Simulation summary

DD-PBE0 gives the neutral iodine vacancy in K2TeBr4I2 in C2/m (36-atom cell) a calculated maximum bandgap in the neighbourhood of the Fermi energy of 2.060 eV, a calculated energy separation between the highest filled and lowest empty states of 2.060 eV, a total spin magnetic moment of the cell of 1 μ_B and a maximum local spin moment of 0.353 μ_B. r2SCAN gives InAl2N3 in R3 a unit cell dimension a of 5.623 Å and a c-axis lattice parameter of 15.80 Å. PBEsol gives a (110) surface slab of Sr4Mg3Zn2 (about 8 Å thick (on the ordered crystal's own axes), with Cd for the outermost Zn) a calculated band gap of 0.0 eV. r2SCAN+rVV10 predicts that Pb2CdS3 in Imm2 (remark: doubtful: it includes the strain energy of another functional's geometry) has a ΔH_f of -0.7 eV per atom. LDA gives TiCoAl in P63/mmc (remark: doubtful: the average over energy may be far from the value at the Fermi level itself, and can even change the other way) a density of states within about 0.4 eV of the Fermi energy of 0.391 states/eV per atom. MGGAC predicts that the (100) surface of InAl4N5 in I-4 (14.2 Å film) has an ionization potential (IP) of 6.2 eV. optB88-vdW gives Au substituting for Ta in M-type LuTaO4 in C2/c (1 in 4) (remark: doubtful: it includes the strain energy of another functional's geometry) a substitution energy E_sub of 12.9 eV. LDA gives a neutral aluminum-on-yttrium antisite defect (next to 5 Al, 6 Y and 4 Zn) in Y3Zn2Al3 in Cmcm (48-atom cell) a density of states within about 0.4 eV of the Fermi energy of 0.647 states/eV per atom. TM gives the (010) surface of Cr2NiB2 in Immm (10.8 Å film) an electron work function of 5.4 eV. HSE06 predicts that Mg3Zn3S5Se in Cm has a volume per atom of 22 Å³ per atom. r2SCAN predicts that a germanium atom occupying an aluminum lattice site (14-fold site) in IrCuAl2 in Cmme (1 in 24) has a density of states within about 0.4 eV of the Fermi energy of 0.146 states/eV per atom. MACE-MPA-0 (machine-learned potential) predicts that the (110) facet of Pd2ZnIn in Fm-3m (11.1 Å film) has an E_surf of 0.9 J/m^2.